Calculated properties

WC run on YIn2N3 (Immm) (remark: doubtful: the gap is so narrow that the bands may be inverted) finished: hole effective mass (harmonic mean over directions) = 0.450 m_0
non-SCC DFTB (tight binding) run on SiO2 (Ima2), -2% axial strain in the [100] direction finished: energy relative to the unstrained structure = 0.676 meV/atom, uniaxial tensile stress (negative in compression) = -0.584 GPa
vdW-DF2 run on La2FeAlO6 (Fm-3m), at 5 GPa finished: magnetic moment per atom = 0.50 μB per atom
PBE run on Co2NiSi6 (P-3m1), -1.5% (0001) biaxial strain finished: near-Fermi-level density of states (DOS, window half-width ≈ 0.2 eV) = 0.214 states/eV per atom
PET-OMat-S (machine-learned potential) run on WSO6 (P4/mmm) (remark: without LO-TO splitting) finished: highest-frequency Γ mode without LO–TO splitting = 814 cm⁻¹
PET-OMat-S (machine-learned potential) run on Ti3HfCP3 (R3m), -1.5% axial strain in the [0001] direction finished: energy relative to the unstrained structure = 1.827 meV/atom, uniaxial tensile stress (negative in compression) = -2.558 GPa
HSE06@PBE run on Hf3Si3N8 (R3) finished: computed energy band gap = 4.02 eV
PET-OMAD-S (machine-learned potential) run on Ba2PbTiO6 (Pmm2), -3.6% uniaxial strain along [100] finished: mean atomic volume = 14.3 A^3/atom